Calculated properties

Zr₃Ta₃C₄ (P3m1, No. 156) by DFT-r2SCAN (remark: doubtful) -> electronic density of states near the Fermi level (within about 0.2 eV) 0.597 states/eV per atom
HfGeO4 (Cmmm), on the lattice of HfSnO4 by DFT-PBE (remark: doubtful) -> static dielectric constant κ 61.7